DFT results

When the gas-phase reaction AlCl2(Me-amd) → AlCl2 + Me-amd (Me-amd: N,N'-dimethylacetamidinato) is calculated with ωB97M(2)//PBE0-D3(BJ) (remark: not checked against measurements), the bond dissociation enthalpy at 298 K is 520.6 kJ/mol.